Simulation summary

| crystal | space group | theory | formation energy [eV per atom] |
|---|---|---|---|
| ordered SnS₀.₂₅Se₀.₇₅ | Pm | r2SCAN+rVV10 | -0.50 |
| PbTiBa₂O₆ | P4mm | GGA-PBE | -2.38 |